Simulation summary

formula  space group  system  method  remark  result
barium uranate  #57  temperature: 600  r2SCAN+U  -  largest eigenvalue of κ_lat (r2SCAN+U, phonon BTE, T = 600 K) 1.85 W m⁻¹ K⁻¹; average lattice thermal conductivity of the isotopically pure crystal at 600 K (BTE, r2SCAN+U) 1.58 W m⁻¹ K⁻¹; Γ_4ph/Γ_total of heat-carrying phonons at 600 K (r2SCAN+U, BTE) 20.0 %; Λ_50 (r2SCAN+U phonon BTE, 600 K) 3.0 nm; r2SCAN+U phonon thermal conductivity in the a direction at 600 K from Boltzmann transport theory 1.22 W m⁻¹ K⁻¹; r2SCAN+U phonon thermal conductivity in the b direction at 600 K from the Boltzmann transport equation 1.67 W m⁻¹ K⁻¹
BeAlCrO4  #62  temperature: 600  r2SCAN+U  without scattering by spins  largest eigenvalue of κ_lat (r2SCAN+U, phonon BTE, T = 600 K) 19.46 W m⁻¹ K⁻¹; average lattice thermal conductivity of the isotopically pure crystal at 600 K (BTE, r2SCAN+U) 17.73 W m⁻¹ K⁻¹; r2SCAN+U phonon thermal conductivity in the a direction at 600 K from Boltzmann transport theory 14.26 W m⁻¹ K⁻¹; r2SCAN+U phonon thermal conductivity in the b direction at 600 K from the Boltzmann transport equation 19.46 W m⁻¹ K⁻¹; lattice thermal conductivity along the c axis at 600 K (BTE, r2SCAN+U) 19.09 W m⁻¹ K⁻¹